Simulation summary

We ran r2SCAN+U on V$_4$Mn$_3$Ni$_3$O$_{16}$ (C222$_1$) and found that its shear modulus is 58 GPa and its Young's modulus E is 150 GPa.
When Cu$_4$TiPo$_4$ (P$\bar{4}$3m) is calculated with r²SCAN, the shear modulus is 19 GPa and the Young's modulus E is 50 GPa.
When W$_3$Ti$_3$C$_2$N$_4$ (P6$_3$/mmc) is calculated with r²SCAN, the shear modulus is 225 GPa and the Young's modulus E is 555 GPa.
When Ga$_3$Ni$_4$Ge$_4$ (R$\bar{3}$m) is calculated with LDA, the shear modulus is 55 GPa and the Young's modulus E is 147 GPa.